Task: estimate the HSE06 on r²SCAN geometries result for an O atom (bonded to 1 In, 1 Ga and 1 Zn; to 1 In, 1 Ga and 2 Zn without the defect; 3.21 Å from the defect) at an O vacancy holding two H (charge +2; as one H on metal and a hydroxyl; the missing O was bonded to 3 In and 1 Zn; nearest metals In at 1.8 Å, Zn at 2.0 Å, In at 2.4 Å, In at 2.6 Å and Ga at 3.5 Å) in amorphous InGaZnO4 (remark: such values missed their lab check; a learned potential made the glass; includes a lasting rearrangement of the glass; the sign means little, as η is near 1).
Answer: C_Q(¹⁷O) 4.39 MHz